At the rVV10 level, a P substitutional on S (site 2 of 5) in MoW$_{2}$S$_{5}$Te [No. 156] (on 1 of 20 sublattice sites) shows a substitutional energy of 1.5 eV.
At the r2SCAN+SOC level, a Sb substitutional on Si in strontium aluminum silicide SrAl$_{3}$Si [No. 107] (on 1 of 5 sublattice sites) shows a density of states N(E) averaged over approximately E$_{F}$ ± 0.4 eV of 0.389 states/eV per atom.
At the WC level, an Y substitutional on La (site 2 of 3) in lanthanum(III) oxide [No. 148] (on 1 of 12 sublattice sites) (remark: doubtful: it includes the strain energy of another functional's geometry) shows a substitutional energy of -0.4 eV.
According to PBEsol, antiperovskite Na$_{3}$SeH has a computed band gap E$_{g}$ of 2.8 eV.